Computed values

Q: What does r2SCAN give for K2CdZnF6 (#225)?
A: The electrons per atom (filled shells, F 2p) is 5.8 and the band centre from the valence band top (filled shells, F 2p) is -2.57 eV.

Q: What does r2SCAN give for Mg4Ag2ZnGa2 (P-1)?
A: The electrons per atom (filled shells, Ag 4d) is 9.9, the band centre from the Fermi level (filled shells, Ag 4d) is -5.43 eV, the electrons per atom (filled shells, Zn 3d) is 10, the band centre from the Fermi level (filled shells, Zn 3d) is -7.60 eV, the electrons per atom (filled shells, Ga 4s) is 1.5 and the band centre from the Fermi level (filled shells, Ga 4s) is -6.24 eV.

Task: estimate the r2SCAN result for TiTaAlC (#186).
Answer: electrons per atom (filled shells, Ti 3d) 2.8, band centre from the Fermi level (filled shells, Ti 3d) -2.50 eV, electrons per atom (filled shells, Ta 5d) 3.9, band centre from the Fermi level (filled shells, Ta 5d) -3.19 eV, electrons per atom (filled shells, Al 3p) 2.3 and band centre from the Fermi level (filled shells, Al 3p) -2.99 eV

Q: What does r2SCAN+rVV10 give for C13H13ClCuN2O2 (#2)?
A: The electrons per atom (filled shells, N 2p) is 3.5, the band centre from the valence band top (filled shells, N 2p) is -5.47 eV, the electrons per atom (filled shells, H 1s) is 0.6, the band centre from the valence band top (filled shells, H 1s) is -5.95 eV, the electrons per atom (filled shells, Cu 3d) is 9.3 and the band centre from the valence band top (filled shells, Cu 3d) is -2.55 eV.

Task: estimate the r2SCAN result for Hf3VPd12 (#123).
Answer: electrons per atom (filled shells, Hf 5d) 2.7, band centre from the Fermi level (filled shells, Hf 5d) -3.54 eV, electrons per atom (filled shells, V 3d) 3.6, band centre from the Fermi level (filled shells, V 3d) -1.82 eV, electrons per atom (filled shells, Pd 4d) 9.3 and band centre from the Fermi level (filled shells, Pd 4d) -3.43 eV

Task: estimate the r2SCAN result for LiSrTa2O6(OH) (#40).
Answer: electrons per atom (filled shells, Ta 5d) 2.3, band centre from the valence band top (filled shells, Ta 5d) -3.58 eV, electrons per atom (filled shells, O 2p) 5.0, band centre from the valence band top (filled shells, O 2p) -2.21 eV, electrons per atom (filled shells, H 1s) 0.3 and band centre from the valence band top (filled shells, H 1s) -5.83 eV

Task: estimate the r2SCAN+U+rVV10 result for FrMnCl3 (P63/mmc).
Answer: electrons per atom (filled shells, Mn 3d) 5.2, band centre from the valence band top (filled shells, Mn 3d) -2.66 eV, electrons per atom (filled shells, Cl 3p) 5.7 and band centre from the valence band top (filled shells, Cl 3p) -2.11 eV

Task: estimate the r2SCAN result for Al8Si (#139).
Answer: electrons per atom (filled shells, Al 3p) 2.0, band centre from the Fermi level (filled shells, Al 3p) -4.71 eV, electrons per atom (filled shells, Si 3p) 2.6 and band centre from the Fermi level (filled shells, Si 3p) -4.44 eV